First-principles data

- NaTi2TaN4 [P63/mmc], (0001) surface: r²SCAN work function 2.56 eV
- SnSb2Te4 [No. 166]: HSE06 calculated band gap 0.31 eV
- Ti2Zn2N [No. 164], (0001)-oriented surface, slab: large: RPBE Ead of H using RPBE 0.00 eV, Ead of Cl using RPBE -1.28 eV, DFT-RPBE ΔΔE_ads(H − Cl) 1.28 eV
- Na2CdGeO4 [No. 121]: r²SCAN shear modulus 24.5 GPa, Young's modulus of elasticity 66.7 GPa
- TiNi6Pt4ZnAl8 [I4/mmm]: PBEsol shear modulus 77 GPa, Young's modulus of elasticity 204 GPa
- Sr2La2Mg2TaSbO12 [P1], (1-10) surface: r²SCAN (remark: may be polar) surface energy 1.48 J m-2
- Ta13W6Pb [No. 139]: r2SCAN+rVV10 D_calc 17.17 g/cc, energy above the convex hull of competing phases 36 meV atom⁻¹, crystal binding energy relative to isolated atoms 8.13 eV atom⁻¹, density of states at the Fermi energy 0.87 per eV per atom
- CsMg6Ti11Cd3ZnB30 [No. 157]: PBEsol volume per atom 11.9 Å3/atom
- Th3C4As [No. 121]: r2SCAN+rVV10 volume per atom 19.1 Å3/atom
- ordered Hg0.5Cd0.5Se0.4S0.6 [No. 3]: r2SCAN+rVV10 shallow-donor binding energy in the hydrogenic effective-mass approximation 2.8 meV, orbit radius of a donor electron in the hydrogenic model 161.2 Å, static dielectric constant for point-charge screening 16.1
- InNbMoO7 [No. 11]: r²SCAN r2SCAN electronic dielectric constant 5.17
- HgIn4Se3 [Pmn21]: HSE06 calculated Eg^dir 0.26 eV, bandgap calculated with spin–orbit coupling (SOC) 0.16 eV